{"formula": "sliding α-In2Se3 vdW bilayer (outer cation planes fourfold coordinated, initial stacking AbBcA BaCcB, final stacking AbBcA CbAaC)", "case": "at -1% biaxial strain, sites lettered from the bottom, anions in capitals", "xc": "rev-vdW-DF2", "remark": "not checked against measurements; a layer's own planes slip at some shifts, so it may keep its form only by symmetry", "lattice constant (fixed at the lone layer's with this strain) [Å]": 4.016, "change in the electrostatic potential step (vacuum above minus below) [mV]": -61.4, "switchable 2D polarization (half the magnitude of the change in the vertical dipole per area) [pC/m]": 0.272}
{"formula": "a 5-layer stack of WS2 in AbA BcB CaC AcA CbC stacking", "case": "sites lettered from the bottom, anions in capitals", "xc": "r2SCAN+rVV10", "lattice constant (fixed at the lone layer's) [Å]": 3.173}
{"formula": "multilayer MoSe2 (N = 4, layer sequence AbA CaC AcA CaC)", "case": "sites lettered from the bottom, anions in capitals", "xc": "r2SCAN+rVV10", "lattice constant (fixed at the lone layer's) [Å]": 3.302}
{"formula": "5L MoS2 (AbA BcB AbA BaB AcA)", "case": "sites lettered from the bottom, anions in capitals", "xc": "DFT (LDA)", "remark": "not checked against measurements", "lattice constant (fixed at the lone layer's) [Å]": 3.120, "electrostatic potential step (vacuum above minus below) [mV]": -84.4, "out-of-plane 2D polarization (positive upward) [pC/m]": -0.747}
{"formula": "a 3-layer stack of InSe in AbbA BccB AbbA stacking", "case": "sites lettered from the bottom, anions in capitals", "xc": "r2SCAN+rVV10", "lattice constant (fixed at the lone layer's) [Å]": 4.005}
{"formula": "bilayer of α-In2Se3-type In2S3 (fourfold side down) on α-In2Se3-type In2S3 (fourfold side up) sliding from AcBbA BaAcB to AcBbA CbBaC stacking", "case": "sites lettered from the bottom, anions in capitals", "xc": "r2SCAN+rVV10", "remark": "not checked against measurements; a layer's own planes slip at some shifts, so it may keep its form only by symmetry", "lattice constant (fixed at the lone layer's) [Å]": 3.868, "interlayer binding energy (in AcBbA BaAcB stacking) [meV/Å²]": 15.58, "peak interlayer shear stress (out of AcBbA BaAcB stacking) [MPa]": 368}
{"formula": "a 5-layer stack of BN in Ab Bc Cb Bc Ca stacking", "case": "sites lettered from the bottom, anions in capitals", "xc": "DFT (LDA)", "remark": "not checked against measurements", "lattice constant (fixed at the lone layer's) [Å]": 2.489, "electrostatic potential step (vacuum above minus below) [mV]": 301.1, "out-of-plane 2D polarization (positive upward) [pC/m]": 2.666}
{"formula": "AbA-BcB-CaC-AbA-BcB-CaC stacked 6-layer WSe2", "case": "sites lettered from the bottom, anions in capitals", "xc": "rev-vdW-DF2", "remark": "not checked against measurements", "lattice constant (fixed at the lone layer's) [Å]": 3.299, "interlayer binding energy (per interface) [meV/Å²]": 22.50, "electrostatic potential step (vacuum above minus below) [mV]": -267.1, "out-of-plane 2D polarization (positive upward) [pC/m]": -2.365}
{"formula": "MoSe2-MoSe2-WSe2 van der Waals stack with stacking sequence AbA-CaC-AbA from the bottom up", "case": "sites lettered from the bottom, anions in capitals, strained to a common lattice", "xc": "DFT (LDA)", "remark": "not checked against measurements", "lattice constant [Å]": 3.247, "electrostatic potential step (vacuum above minus below) [mV]": 47.5, "out-of-plane 2D polarization (positive upward) [pC/m]": 0.421}
{"formula": "3-layer stack of GaS in AbbA BccB CbbC stacking", "case": "sites lettered from the bottom, anions in capitals", "xc": "r2SCAN+rVV10", "lattice constant (fixed at the lone layer's) [Å]": 3.576}
{"formula": "monolayer MoS2 capped with two WS2 layers in an overall AbA CaC AcA registry (lowest layer first)", "case": "sites lettered from the bottom, anions in capitals, strained to a common lattice", "xc": "DFT (LDA)", "remark": "not checked against measurements", "lattice constant [Å]": 3.127, "electrostatic potential step (vacuum above minus below) [mV]": 123.9, "out-of-plane 2D polarization (positive upward) [pC/m]": 1.097}
{"formula": "a bilayer of α-In2Se3-type Ga2S3 (fourfold side up) on α-In2Se3-type Ga2S3 (fourfold side down) sliding from AbBcA BcAaB to AbBcA CaBbC stacking", "case": "sites lettered from the bottom, anions in capitals", "xc": "optB86b-vdW", "remark": "not checked against measurements", "lattice constant (fixed at the lone layer's) [Å]": 3.610}